DFT results

## CH₃CHCHC(CH₃)O adspecies on the Si termination of CoSi₂(111)
detailed balance with unit sticking on rev-vdW-DF2 results
remark: this method missed its lab check on binding energies
log₁₀ of the desorption rate coefficient in s⁻¹ at 200 °C: 2.3
log₁₀ of the desorption rate coefficient in s⁻¹ at 300 °C: 5.3
log₁₀ of the desorption rate coefficient in s⁻¹ at 400 °C: 7.3

## an adlayer of atomic I on Si-terminated NiSi2(111), 1.15 nm² cell
RPBE//rev-vdW-DF2 results
remark: not checked against measurements
integral formation energy per adsorbate at 6.1 nm⁻², referred to gaseous I2: -0.71 eV
integral formation energy per adsorbate at 6.9 nm⁻², referred to gaseous I2: -0.64 eV
integral formation energy per adsorbate at 7.8 nm⁻², referred to gaseous I2: -0.59 eV

## polar Pca2₁ orthorhombic HfO₂, (101)-oriented film, -3% biaxial strain
r2SCAN results
remark: not checked against measurements
a-axis length: 5.246 angstrom
lattice parameter b: 4.879 angstrom
lattice constant c: 5.055 angstrom

## the aqueous equilibrium [GaCl2(H2O)4]⁺ + Cl⁻ ⇌ [GaCl3(H2O)] + 3 H2O
r2SCAN-D4/SMD//B3LYP-D4 with no outer waters results
remark: the same calculation in ωB97M-V/SMD missed its lab check; the method's mean absolute error on like measurements is 8.8 log units
base-10 logarithm of the binding constant K at 25 °C: 9.9

## 4H-SiC, interstitial carbon, net magnetization 1 μB (q = -1), 0 μB (q = -2)
HSE06 results
ΔQ in the one-dimensional configuration coordinate diagram (-1/-2): 1.02 amu^½ Å
maximum atomic displacement between charge states -1 and -2: 0.11 angstrom

## the reaction NH* + O* → OH* + N* on Rh(111)
r2SCAN+rVV10//rev-vdW-DF2 results
remark: not checked against measurements; the slab's lower magnetic state isn't used
ΔrE for separately adsorbed species: 0.28 eV

## amorphous Si3N4 with 4.3 NH2 and 4.3 NH per nm², O atom (bonded to 2 O) of intact adsorbed O3, coverage 0.86 per nm²
r2SCAN ΔSCF on r2SCAN+rVV10 geometries results
remark: not checked against measurements; one small patch, and a learned potential made the glass; the surface is metastable, as it has a lower form; at best metastable, as a reacted form is lower; less sure, as electrons probably drifted into a level that the hole pulls down
core-level O 1s binding-energy shift (relative to O bonded to 2 O in gaseous O3): -9.38 eV
final-state (screening) part of the O 1s shift (relative to O bonded to 2 O in gaseous O3): -3.34 eV

## aqueous reaction SiF₃-CH₃ + H2O (Si–C cleavage, low-k organosilicate cluster model), associative pathway in pure water, 2 extra explicit H2O
B3LYP-D4/C-PCM results
remark: this method missed its lab check
free energy rise between the two structures that determine the ωB97M-V barrier (25 °C): 163.6 kJ/mol